[DFT (r2SCAN)] wurtzite-stannite Cu2ZnGeS4 in Pmn21, +1.6% uniaxial strain along [010], other dimensions held: mean distance to the closest neighbouring atom = 2.274 Å, d_min(Cu–first shell) = 2.287 Å, longest center-to-vertex distance in the Cu coordination polyhedron = 2.319 Å
[optB88-vdW] scandium niobium oxide ScNb2O6 in P2_1/c: D(E) averaged from about 0.4 eV below to about 0.4 eV above E_F = 0.409 states/eV per atom
[DFT (PBEsol)] lead titanium bismuth selenide Pb2TiBiSe6 in R-3, (0001) biaxial strain, ε = -3%: volume = 26.9 Å^3/atom
[DFT (r2SCAN)] Ca3AlN3 in Cmcm: CBM effective mass = 0.24 m_e
[PBEsol+DMFT] intermetallic CoIrPt2Cu2 in C2/m: largest long-lived d-shell local moment in the paramagnetic state = 1.528 μB, largest instantaneous d-electron local moment = 1.842 μB, quasi-particle mass in units of the bare band mass = 2.636
[DFT (PBEsol)] In2TeSe, sheet (remark: doubtful): ionization potential (IP) = 5.61 eV
[PET-OMat-S (machine-learned potential)] intermetallic RuCo4Ni5 in P3m1: volume = 11.2 Å^3/atom
[DFT (PBEsol)] cesium tantalum bromide Cs2TaBr6 in Fm-3m: computed band gap = 0.00 eV
[PET-OMAD-S (machine-learned potential)] Rh10SnGe5 in Pm: lowest zone-centre optic mode frequency (negative when imaginary) = 63.56 cm^-1
[DFT (r2SCAN)] yttrium tantalum oxide YTa7O19 in P-6c2, (0001) biaxial strain, ε = +1%: lowest zone-centre optic mode frequency (negative when imaginary) = 40.85 cm^-1, one-third of the trace of the high-frequency dielectric tensor = 5.068, zero-frequency electronic refractive index (directional average) = 2.251, birefringence (n_e − n_o) = 0.043
[DFT-LDA] intermetallic CoNiAgCu in Pmm2, +0.5% [001] uniaxial strain: total magnetic moment per atom = 0.46 μB/atom
[B1WC] AsCuNa2O4 in P1: computed smallest direct gap = 2.123 eV
[PET-MAD-S 1.6 (machine-learned potential)] BaO6RuSb2Sr2 in P3m1, (0001) biaxial strain, ε = +2%: E_strain = 6.498 meV/atom, average in-plane normal stress (+ tensile, − compressive) = 3.120 GPa
[PET-MAD-S 1.6+D3(BJ) (machine-learned potential)] zirconium telluride ZrTe5 in Cmcm: volume = 33.3 Å^3/atom
[DFT (PBEsol)] molybdenum chromium antimonide MoCrSb4 in Cm, (001) biaxial strain, ε = +2.4%: total magnetic moment per atom = 0.00 μB/atom
[HISS+SOC] potassium zinc iodide KZn2I5 in C2: computed smallest direct gap = 4.089 eV, hole effective mass (harmonic mean over directions) = 0.817 m_e
[r2SCAN+rVV10] cubic CaO3Ti in Pm-3m: median optical transition energy E_med = 6.372 eV
[DFT (r2SCAN)] strontium tungsten oxide Sr3WO6 in C2/m, (010) biaxial strain, ε = +1%: CBM effective mass = 0.99 m_e
[hybrid DFT (HSE06)] AlKO4Si in I-4, under biaxial strain of -1.5% in the (001) plane, other dimensions fixed: onset energy of strong light absorption (abs. coeff. 10/μm) = 8.562 eV, reflectivity at 589 nm = 3.742 %, refractive index n (λ = 589 nm) = 1.480, extinction coefficient at 589 nm = 0.000, refractive index n (λ = 193 nm) = 1.585, extinction coefficient at 193 nm = 0.000 [experimental value: unstrained AlKO4Si (kaliophilite): refractive index = 1.532 (at 589 nm)]
[DFT (PBEsol)] Ag2AlS2ScTe2 in C2: heat of formation = -0.66 eV atom⁻¹
[DFT (r2SCAN)] hafnium bismuth arsenide Hf6Bi2As in P-62m: heat of formation = -0.39 eV atom⁻¹
[DFT (r2SCAN)] VW4Si3 in I4/mcm: D(E) averaged from about 0.4 eV below to about 0.4 eV above E_F = 0.505 states/eV per atom
[MACE-MPA-0 (machine-learned potential)] Co2Ga2IrMn2Pd in Pmmm: relative energy E_rel (reference: P-4m2 ordering) = 28.95 meV/atom
[hybrid DFT (HSE06)] Zr4PtIn2Ga in P4mm (remark: doubtful: it includes the strain energy of another functional's geometry): relative energy E_rel (reference: I4/mmm ordering) = -14.24 meV/atom